Li₂NiMoO₄ (space group P-1) | r²SCAN+U | density 5.13 g/cm³ | energy above competing phases 54 meV/atom
PuMgNi₄ (space group F-43m) | r2SCAN | density 9.95 g/cm³ | energy above competing phases -21 meV/atom | cohesive energy 4.19 eV/atom | states at Fermi level 0.61 per eV per atom